Simulation summary

nickel vanadium oxide Ni<sub>2</sub>V<sub>4</sub>O<sub>9</sub> in Cc, no. 9, element: V by PBEsol+U+V (U and V by linear response) => energy gap at the PBEsol+U+V level 2.51 eV
O<sub>8</sub>P<sub>2</sub>TiV in C2/m, no. 12, element: V by PBEsol+U+V (U and V by linear response) => energy gap at the PBEsol+U+V level 4.08 eV